Simulation summary

When MoRuSe2Te2 [P2/m] (at 1 GPa) is calculated with PBE, the density of states N(E) averaged over approximately EF ± 0.2 eV is 0.448 states/eV per atom. When ordered GaP0.5As0.25Sb0.25 [Amm2] (-1.5% uniaxial strain parallel to [100]) is calculated with GFN1-xTB (tight binding), the strain energy is 1.487 meV per atom and the applied uniaxial stress (σ > 0 for tension) is -1.344 GPa. We ran MACE-MPA-0 (machine-learned potential) on the potassium zinc bismuth oxide KZn4BiO3 [P-6m2] and found that its second-order elastic constant C44 is 15.37 GPa. We ran GFN1-xTB (tight binding) on Si2C3 [I-4m2] (+1.8% shear strain between [110] and [001]) and found that its theoretical minimum vertical band gap is 2.319 eV. We ran optB86b-vdW on the hafnium vanadium titanium oxide HfVTi2O8 [Cmm2] (+1% biaxial (100) strain at constant perpendicular cell length) and found that its magnetic moment per atom is 0.08 μB/atom. We ran PBEsol on the yttrium palladium germanide YPd3Ge [P4mm] (+3% biaxial (001) strain at constant perpendicular cell length) and found that its density of states N(E) averaged over approximately EF ± 0.2 eV is 0.577 states/eV per atom, its strain energy is 22.34 meV per atom and its ⟨σ∥⟩ (tension positive) is 6.078 GPa. When ordered PtSe1.5Te0.5 [P-3m1] (-2% equibiaxial strain in (0001)) is calculated with r2SCAN+D3(BJ), the cell volume per atom is 22.0 Å3/atom. We ran PBE on ZnSn intermetallic [I-4m2] and found that its mass per unit volume is 6.608 g/cm^3, its mean nearest-neighbour distance is 2.844 Å, its lattice parameter along the a axis is 5.475 Å, its cell length c is 3.086 Å and its avg. NN distance at the Zn site (6 neighbors) is 2.925 Å. When ZrTiS2Se2 [Pm] (+2.4% biaxial strain in the (100) plane, other dimensions held) is calculated with PBE+D3(BJ), the mean nearest-neighbour distance is 2.512 Å, the minimum first-shell distance around Se is 2.583 Å and the largest Se–ligand distance in the first coordination shell is 2.700 Å. We ran SCAN on Ca2Mg4AsBi3 [Cm] (+2.4% uniaxial strain parallel to [001]) and found that its hole conductivity effective mass (directional harmonic mean) is 0.115 m_e. When ZrGeO4 [P-4m2] is calculated with optB88-vdW, the theoretical band gap is 0.96 eV. When CaZnO2 [P3m1] (+2% biaxial strain in the (0001) plane) is calculated with GLLB-SC, the theoretical band gap is 4.12 eV. We ran PBEsol on willemite-II Si3N4 [I-43d] and found that its relative total energy (P31c phase taken as zero) is 83.41 meV per atom. When In2TeSe [R3m] is calculated with LDA (remark: doubtful), the second-order elastic constant C44 is 9.83 GPa and the Poisson's ratio (Hill) is 0.282. We ran HSE06@PBE on CdZn5O6 [Cm] (-4.5% biaxial strain in the (010) plane, other dimensions held) and found that its theoretical minimum vertical band gap is 2.206 eV. We ran PBEsol on Ce3Sn intermetallic [Pm-3m] and found that its density of states N(E) averaged over approximately EF ± 0.2 eV is 3.014 states/eV per atom, its mean Fermi velocity ⟨vF⟩ is 1.438 10⁵ m/s, its spin polarization near EF is 35.10 % and its maximum atom-resolved spin moment is 0.557 μ_B. We ran RPBE on GaGeSbTe4 [I-4m2] and found that its density of states N(E) averaged over approximately EF ± 0.2 eV is 0.465 states/eV per atom. When BaFCl [P4/nmm] is calculated with r²SCAN, the hole conductivity effective mass (directional harmonic mean) is 1.670 m_e. When HfTa2C3 [P-3m1] is calculated with PBE, the lattice parameter along the a axis is 3.205 Å, the cell length c is 7.847 Å, the mass per unit volume is 13.71 g/cm^3, the mean nearest-neighbour distance is 2.257 Å, the minimum first-shell distance around Hf is 2.305 Å and the largest Hf–ligand distance in the first coordination shell is 2.305 Å. We ran r²SCAN on YInO3 [R32] and found that its electron band mass is 0.35 m_e. We ran PBEsol on LaBi2 intermetallic [Cmce] and found that its ΔEf is -0.75 eV atom⁻¹. When layered perovskite Sr2RuO4 [I4/mmm] (-2.4% equibiaxial strain in (001)) is calculated with PBEsol, the density of states N(E) averaged over approximately EF ± 0.2 eV is 0.417 states/eV per atom. When the lithium tantalum oxide LiTaO3 [Cmcm] (-1% equibiaxial strain in (100)) is calculated with PET-OMAD-S (machine-learned potential), the strain energy is 1.638 meV per atom and the ⟨σ∥⟩ (tension positive) is -1.925 GPa. When the tantalum niobium carbide TaNbC [P3m1] is calculated with PET-OMAD-S (machine-learned potential), the cell volume per atom is 13.7 Å3/atom. We ran r²SCAN on ordered ScGa0.5Al0.5O3 [R3] ([0001]–[1-100] shear strain: +2.25%) and found that its theoretical band gap is 4.99 eV. When the barium strontium titanium oxide Ba2SrTi3O9 [Pmm2] is calculated with PBE+U, the theoretical band gap is 2.37 eV. When ordered Ta0.375Nb0.625N [Imm2] (-2.4% uniaxial strain parallel to [001]) is calculated with PBE, the lattice parameter along the a axis is 3.001 Å, the b lattice parameter is 22.46 Å, the cell length c is 5.033 Å, the mass per unit volume is 10.96 g/cm^3, the mean nearest-neighbour distance is 2.189 Å and the minimum first-shell distance around Nb is 2.194 Å. We ran PBEsol on the zirconium niobium silicide ZrNbSi2 [Pmmm] (at 2.5 GPa) and found that its largest Zr–ligand distance in the first coordination shell is 2.988 Å and its volume change is -1.702 %. When SnZrGe2Se8 [Pmm2] (at 4 GPa) is calculated with PBE+D3(BJ), the largest Se–ligand distance in the first coordination shell is 2.762 Å and the volume change is -8.421 %. When the thulium gadolinium nickel phosphide TmGdNiP2 [P6_3mc] is calculated with PBE+U, the lattice parameter along the a axis is 3.949 Å and the cell length c is 14.16 Å. We ran r²SCAN on Ga4PAs3 [I-42m] and found that its ΔEf is -0.47 eV atom⁻¹. We ran PBEsol on the ruthenium cobalt nickel silicide RuCoNi2Si8 [Cm] (+2% uniaxial strain parallel to [100]) and found that its lattice parameter along the a axis is 13.01 Å, its b lattice parameter is 3.786 Å, its cell length c is 6.607 Å, its mass per unit volume is 5.204 g/cm^3, its mean nearest-neighbour distance is 2.322 Å and its minimum first-shell distance around Co is 2.296 Å.